Calculated properties

crystal & space group & system & functional & remark & result \\
\hline
rutile titania & - & technetium substituting for titanium, net spin 2 μB at charge -1 and 3 μB at charge -2 & HISS & depends on the cell's size & ΔQ (-1/-2) 1.34 amu^½ Å; largest atom displacement on changing charge state, -1/-2 0.11 Å \\
MnP-type PtSi(010) / NaCl-type TiN(111) (7 atomic planes, N-terminated) / MnP-type PtSi(010) junction & - & listed from the bottom up, matched at 3:13:3 surface cells, strained by up to 2.8%, each crystal's close-packed rows turned from the last one's by 1° then 1° & r2SCAN & this method missed its lab check; an idealized interface; a lower structure may exist & work of adhesion between the lower PtSi and the TiN 2.22 J/m^2 \\
pristine rutile SnO$_{2}$(110) & - & top Sn atom (originally bonded to 5 O) carrying 2 OiPr (the surface has 2 H on its O atoms), 1.29 nm² cell & r²SCAN+rVV10 & a state may be metastable; sensitive to the slab's thickness & q$_{Bader}$(Sn) 2.50 e; total Bader charge on the ligands -1.17 e; outward movement of the Sn atom 1.15 Å; d$_{min}$(Sn–surface) 2.04 Å; no. of Sn-surface bonds left 4 \\
fluorine-terminated m-ZrO$_{2}$($\bar{1}$11) with a F surface density of 18.0 nm⁻² & - & ligand transfer F* + AlCl2(CH3) → Cl* + AlFCl(CH3), which hands Cl to a top Zr atom (originally bonded to 5 F and 3 O), 1.33 nm² cell & r²SCAN+rVV10 & the starting site has a lower form; the surface is metastable, as it has a lower form & r(Cl-Zr) at the TS, bond formed 2.51 Å; r(Al-F) at the TS, bond formed 1.83 Å; r(Al-Cl) at the TS, bond broken 2.53 Å; F–Zr distance at the saddle point, shorter of two bonds broken by the reaction 2.09 Å; F–Zr distance at the saddle point, longer of two bonds broken by the reaction 3.39 Å; lower bound on ν‡, the imaginary frequency at the saddle point 53 cm-1 \\
C (carbon) & Fd$\bar{3}$m & substitutional aluminum impurity adjacent to a substitutional beryllium impurity, in its lowest form at each charge & r2SCAN & - & minimum principal component of the elastic dipole tensor, charge state +1, Fermi level at the valence band maximum (positive for expansion) 10.6 eV; middle of the three eigenvalues of the elastic dipole P, charge state q = +1, Fermi level pinned at the VBM, P > 0 for expansion 34.9 eV; P$_{1}$ in the +1 charge state for E$_{F}$ = E$_{v}$ (elastic dipole principal values ordered P$_{1}$ ≥ P$_{2}$ ≥ P$_{3}$, positive for dilatation of the crystal) 34.9 eV \\
zinc-blende silicon carbide & - & gold substituting for silicon, net spin 1 μB at charge +2 and 2 μB at charge +1 & HSE06 & - & ΔQ (+2/+1) 0.71 amu^½ Å; largest atom displacement on changing charge state, +2/+1 0.05 Å \\
AuAl$_{2}$ (purple gold) & Fm$\bar{3}$m & iron substituting for gold & RPBE on r²SCAN geometries & not checked against measurements & solution energy of Fe relative to bulk Fe and bulk Au 1.05 eV \\
B on Si's site near the interface of Si4O5N2 on Si(001) & - & 7.7 Å into the Si from interface 1 & HSE06 & one site in one model; shallow levels aren't counted & stable defect charge state q from VBM to CBM of Si -1 e \\
silicon-I & - & interstitial cobalt atom, charge +1, 2 unpaired electrons, no free-carrier scattering, 1e20 defects/cm³ & r²SCAN + T-matrix and Boltzmann transport & this method missed its lab check on dopants that give free carriers; leaves out scattering by the defect's spin or reorientation & lattice thermal conductivity (T = 300 K, boundary mean free path Λ$_{b}$ = 20 nm) 14.1 W/m-K; lattice thermal conductivity (T = 300 K, boundary mean free path Λ$_{b}$ = 100 nm) 28.2 W/m-K; lattice thermal conductivity (T = 300 K, boundary mean free path Λ$_{b}$ = 1000 nm) 46.4 W/m-K \\
SiH$_{3}$Cl adsorbed on the CO-precovered (3.4 nm⁻²), Co/Si-terminated CoSi(100) surface & - & 1.17 nm² cell & rev-vdW-DF2 & it may split as it lands & Bader charge on the adsorbate (net) -0.13 e; adsorption-induced work function change -0.02 eV; largest harmonic frequency of the adsorbed species 2136 cm-1 \\
W_6 on clean IrO$_{2}$(110) & - & unreacted with the surface & r²SCAN+rVV10 & this method missed its lab check; may include a change of the surface itself; a larger cell may hold a lower, longer shape; rests on an intact structure that is metastable against reacting with the surface; the thin slab distorts & total energy difference, heaped or upright configuration minus flat-lying configuration -0.31 eV \\
gas-phase electron-impact dissociative ionization e + GaCl$_{2}$(NiPr$_{2}$) → GaCl(NiPr$_{2}$)⁺ + Cl + 2e & - & - & PBE0-D3(BJ)//ωB97X-D3(BJ) & not checked against measurements & reaction threshold energy from thermochemistry at 0 K 10.76 eV \\
amorphous Al$_{2}$O$_{3}$ surface at a coverage of 7.2 OH per nm² & - & C atom (in a molecule with no bond to the surface; bonded to 3 H and C; one of 2 alike) of intact adsorbed SiMe3(NEt2), coverage 0.90 per nm² & PBEsol ΔSCF on r²SCAN+rVV10 geometries & its lab check passed, but had no case like this; one small patch, and a learned potential made the glass; the surface is metastable, as it has a lower form & C 1s BE (vs. E$_{vac}$ of the adsorbate-free surface, one-point calibration to experiment) 289.76 eV \\
Y at the Cu(111)/β-Si$_{3}$N$_{4}$(0001) coincidence interface & - & substituting for Cu 0.3 Å from the interface plane, one solute atom per 0.50 nm², matched at 9:1 surface cells, rotated by 0°, Si3N4 strained by -0.3% and -0.3% & r2SCAN & not checked against measurements; an idealized interface, with no sites tried inside the Si3N4; the solute relaxes over 1 Å off that site & E$_{seg}$ relative to a substitutional site in bulk Cu (negative if bound) -1.86 eV \\
amorphous In-Ga-O with In:Ga = 2:1 & - & In atom (bonded to 6 O; 3.26 Å from the defect) at interstitial H (charge +1; as a hydroxyl; nearest metals In at 2.5 Å, In at 2.7 Å, In at 2.7 Å, In at 2.8 Å and In at 2.9 Å) & r2SCAN & not checked against measurements; a learned potential made the glass; without the cell's charged background, about 0.2 eV higher per unit of positive charge; with the core hole its sign may differ & initial-state chemical shift of the In 1s binding energy from its mean in the defect-free film 0.01 eV; initial-state In 1s core-level binding energy shift relative to the same atom in the defect-free structure 0.05 eV \\
NiSi$_{2}$ (nickel disilicide) & Fm$\bar{3}$m & vacancy-mediated migration of silver, starting from Ag on Ni's site and a vacancy of Ni, whose lowest pair has Ag moved to Si's site & optB86b-vdW on r²SCAN geometries & the same calculation in r2SCAN missed its lab check; an upper bound & Q at fixed vacancy concentration 2.32 eV \\
RuAl & Pm-3m & cleavage through a sheet of Al on Ru sites in the (110) plane, 1.99 Al per nm² or 1 per 4 primitive cells of the plane, neutral cell, cut between atomic planes 2.11 Å apart, with Ru and Al outermost on both sides & PBEsol on rescaled r²SCAN geometries & not checked against measurements; may be of another magnetic state & change in relaxed cleavage energy per aluminum atom (energy of segregation from the crystal to the cleaved surface, negative means embrittlement) -1.17 eV; relaxed (W$_{sep}$ − W$_{sep}$,pure)/W$_{sep}$,pure -7.4 %; relaxed work of separation W$_{sep}$ (both surfaces combined) 4.69 J/m^2 \\
Ta/Ir(111) (single adatom, B step, triangular microfacet) & - & - & PBEsol & - & energy change on moving from the terrace to the foot of the step -1.086 eV \\
decomposition of *RhCl(CO)$_{2}$ to *RhCl(CO) and *CO on CH$_{3}$-modified Rh(111) (CH$_{3}$ coverage 6.0 nm⁻²) & - & 1.01 nm² cell & optB88-vdW//rev-vdW-DF2 & the same calculation in rev-vdW-DF2 missed its lab check on clean surfaces' barriers; the barrier may be too high, as the path starts above the reactants' lowest state; the layer rearranges into a higher form than its reference, and a lower one may exist; the search may have missed a lower arrangement of the layer; any barrier to entering the layer is left out & saddle-point energy with respect to the gaseous reactant -2.84 eV \\
reaction Ti(N(CH3)2)2Cl2* → Ti(CH3NCH2)(N(CH3)2)Cl2* + H* on Al-terminated γ-TiAl(110) precovered with 7.3 Cl per nm² & - & 1.37 nm² cell & harmonic transition-state theory on r²SCAN+rVV10//rev-vdW-DF2 & the same calculation in rev-vdW-DF2 missed its lab check on clean surfaces' barriers; the surface itself rearranges; the layer rearranges into a lower form than its reference; the layer has a lower arrangement that the search missed; the barrier may be too high, as the path starts above the reactants' lowest state; counts from the reactant's rearranged layer; the top may be too high, as its layer is in a higher form than the reactant's; the search may have missed a lower arrangement of the layer; may include a further rebuilding of the surface; the layer is metastable; the barrier may be too low, as DFT didn't follow the whole path; the slab's lower magnetic state isn't used; may be too fast, as any rise to the separated fragments isn't counted & 200 °C forward rate constant, log10(k/s⁻¹) 1.7; 300 °C forward rate constant, log10(k/s⁻¹) 3.0; 400 °C forward rate constant, log10(k/s⁻¹) 3.9 \\
amorphous In-Ga-Zn oxide (In:Ga:Zn = 2:1:2) & - & O atom (bonded to 2 In, 1 Ga and 1 Zn; 3.31 Å from the defect) at an O vacancy (charge +2; the missing O was bonded to 2 In, 1 Ga and 1 Zn; nearest metals Ga at 1.6 Å, Zn at 2.1 Å, In at 2.6 Å, In at 2.8 Å and Zn at 3.4 Å) & HSE06 on r²SCAN geometries & such values missed their lab check; a learned potential made the glass & nuclear quadrupole coupling constant C_Q of ¹⁷O -3.66 MHz \\
amorphous Ga-Zn-O with Ga:Zn = 5:1 & - & O atom (neighbours Ga at 1.80 Å (which has 4 O), Ga at 1.86 Å (6 O), Ga at 2.33 Å (5 O); 3.69 Å from the defect) at an O vacancy (charge 0; the missing O was bonded to 3 Ga; nearest metals Ga at 1.3 Å, Ga at 1.4 Å, Ga at 3.0 Å, Ga at 3.2 Å and Ga at 3.5 Å), 1 eV broadening, energy scale calibrated to ZnO's measured peak & r²SCAN with half a core hole & not checked against measurements; a learned potential made the glass; includes a lasting rearrangement of the glass & O K-edge absorption intensity at the top of peak 1 of 2 (as a cross section) 0.97 Mb; O K-edge XAS peak cross-section (peak 2 of 2) 1.00 Mb \\
gaseous LaCl3(NCMe) & - & name: (acetonitrile)trichlorolanthanum & binary-encounter-Bethe (BEB) theory on G0W0 levels//ωB97X-D3(BJ) & not checked against measurements & total electron ionization cross section at 12 eV 1.17 Å²; total electron ionization cross section at 15 eV 4.60 Å²; total electron ionization cross section at 20 eV 9.66 Å²; total electron ionization cross section at 30 eV 16.5 Å²; total electron ionization cross section at 50 eV 21.9 Å²; total electron ionization cross section at 70 eV 22.7 Å² \\
C on O's site near the interface of amorphous Al2O3 on amorphous In3GaZn2O8 & - & 0.3 Å into the amorphous Al2O3 from interface 1 & r2SCAN & one site in one model; a metastable level in HSE06; includes a wider rearrangement of the stack; the same calculation in HSE06 missed its lab check & (+3/+2) charge transition level above the a-In$_{3}$GaZn$_{2}$O$_{8}$ VBM 1.09 eV \\